Computed values

| Crystal | Case | Theory | Remark | Result |
|---|---|---|---|---|
| an O vacancy with added 2 H near the interface of amorphous Al2O3 on amorphous InGaZn4O7 | 5.2 Å into the amorphous Al2O3 from interface 1 | HSE06 hybrid DFT | one site in one model | total spin magnetization in charge state +2 0.00 μ_B |
| an O vacancy near the interface of amorphous HfO2 on amorphous InGaZn4O7 | 4.0 Å into the amorphous InGaZn4O7 from interface 1, at a site bonded to 1 In + 3 Zn | HSE06 hybrid DFT | one site in one model | total spin magnetization in charge state +1 1 μ_B; d_min(Zn–Zn) across the vacancy, q = +1 3.10 Å; largest Hirshfeld atomic magnetic moment, on In, in charge state +1 0.24 μ_B |
| near-interfacial V_O defect with one F atom added, a-Al2O3 on a-InGaZnO4 | 5.1 Å into the amorphous Al2O3 from interface 2 | HSE06 hybrid DFT | one site in one model | total spin magnetization in charge state +1 0.00 μ_B; shortest bond length of the F atom, to Al, charge state +1 1.747 Å; q_IAO(F), charge state +1 -0.48 e |
| C interstitial at SiO2/4H-SiC interfaces on the two polar faces | 2.4 Å into the 4H-SiC from interface 2, the C face, (000-1), of 4H-SiC against SiO2, bonded to 2 C at charge +2, bonded to 2 C + 2 Si at charge -2 | HSE06 hybrid DFT | one site in one model | total spin magnetization in charge state 0 0.00 μ_B; shortest interatomic distance from the C atom to a bonded neighbor, C, charge state 0 1.382 Å; q_IAO(C), charge state 0 -0.29 e |
| one H atom on free-standing monolayer h-BN with a four-atom hole (one N and its three neighbours) whose 6 rim atoms are replaced by O | at the transition state for passing through | rev-vdW-DF2 on r2SCAN+rVV10 geometries | - | net spin magnetic moment μs 1 μ_B |
| Si vacancy near the pseudomorphic Si0.5Ge0.5/Si(001) interface | 7.7 Å into the Si0.5Ge0.5 from interface 1, at a site bonded to 2 Ge + 2 Si | HSE06 hybrid DFT | one site in one model | total spin magnetization in charge state -1 1 μ_B; closest Si···Ge approach across the vacancy at charge state -1 2.76 Å; largest Hirshfeld atomic magnetic moment, on Si, in charge state -1 0.23 μ_B |
| V_O + 2 Cl near the a-HfO2/a-In2O3 interface | 0.6 Å into the amorphous In2O3 from interface 1 | HSE06 hybrid DFT | one site in one model | total spin magnetization in charge state +2 0.00 μ_B |
| H at an interstitial site near the interface between (001)-oriented silicon and its SiO2 overlayer in model 3 | 5.6 Å into the amorphous SiO2 from interface 1, bonded to 1 O at charge +1, bonded to 1 Si at charge -1 | HSE06 hybrid DFT | one site in one model | total spin magnetization in charge state +1 0.00 μ_B; shortest bond length of the H atom, to O, charge state +1 1.049 Å; q_IAO(H), charge state +1 0.39 e |
| near-interfacial V_O defect with one H atom added, a-Al2O3 on a-InGa3Zn2O8 | 0.3 Å into the amorphous InGa3Zn2O8 from interface 1 | HSE06 hybrid DFT | one site in one model | total spin magnetization in charge state +1 0.00 μ_B; shortest bond length of the H atom, to Ga, charge state +1 1.622 Å; q_IAO(H), charge state +1 -0.30 e |
| O vacancy near the interface of monoclinic HfO2(001) on amorphous SiO2 | 3.4 Å into the monoclinic HfO2 from interface 1, at a site bonded to 3 Hf | HSE06 hybrid DFT | one site in one model | total spin magnetization in charge state +1 1 μ_B; d_min(Hf–Hf) across the vacancy, q = +1 3.47 Å; largest Hirshfeld atomic magnetic moment, on Hf, in charge state +1 0.27 μ_B |
| one C atom interacting with a free-standing 1H-WS2 monolayer containing one V_S on its top face | where it lands from below | r2SCAN+rVV10 | bonds of the sheet break open | net spin magnetic moment μs 0.00 μ_B |
| Ge on Sn's site in free-standing monolayer SnS (puckered) | - | HSE06 hybrid DFT | such sites, shapes and spins missed their lab check | total spin magnetisation (q = 0) 0.0 μ_B; Ge–S bond length to the nearest neighbor (q = 0) 2.38 Å; Bader net charge on germanium in charge state 0 0.91 e |
| Si vacancy with added H near the interface of HfO2/SiO2 on Si0.75Ge0.25(001) strained to Si | 3.1 Å into the Si0.75Ge0.25 from interface 1, the upper (001) face of Si0.75Ge0.25 against SiO2 | HSE06 hybrid DFT | one site in one model | total spin magnetization in charge state -1 0.00 μ_B; shortest bond length of the H atom, to Si, charge state -1 1.491 Å; q_IAO(H), charge state -1 -0.08 e |
| B interstitial inside the layer of free-standing monolayer 2H-WS2 | - | HSE06 hybrid DFT | the same atoms are lower as another defect; such sites, shapes and spins missed their lab check | total spin magnetisation (q = -1) 0.0 μ_B; B–W bond length to the nearest neighbor (q = -1) 2.09 Å; Bader net charge on boron in charge state -1 0.19 e |
| W-site Te in free-standing 2H-WTe2 single layer | - | HSE06 hybrid DFT | such sites, shapes and spins missed their lab check | total spin magnetisation (q = -1) 1 μ_B; total spin magnetisation (q = -2) 0.0 μ_B |
| O vacancy near the interface of monoclinic ZrO2(001) on amorphous SiO2 | 5.9 Å into the monoclinic ZrO2 from interface 1, at a site bonded to 3 Zr | HSE06 hybrid DFT | one site in one model | total spin magnetization in charge state 0 0.00 μ_B; d_min(Zr–Zr) across the vacancy, q = 0 3.31 Å |